{"compound": "amorphous indium gallium zinc oxide with an atomic ratio of In:Ga:Zn = 1:3:2", "system": "O atom (bonded to 1 In, 1 Ga and 1 Zn; 3.72 Å from the defect) at interstitial H (charge -1; as H on metal; nearest metals Ga at 1.8 Å, In at 2.1 Å, Ga at 2.5 Å, Zn at 2.6 Å and Ga at 2.6 Å)", "method": "LAK on r²SCAN geometries", "remark": "such values missed their lab check; a learned potential made the glass; usually not the lowest form at this charge", "quadrupole coupling C_Q of ¹⁷O [MHz]": 3.77}
{"compound": "otherwise H-terminated Si(110)", "system": "band of the Si-H stretch of SiH bonded to three Si (2 modes per cell) beside the reacting site before the step Ge2H6(g) → GeH3* + GeH3* (at two bonded surface atoms (bare Si and bare Ge)), simulation cell of 1.3 nm²", "method": "DFT (PBEsol)", "harmonic wavenumber (intensity-weighted mean) [cm-1]": 2081}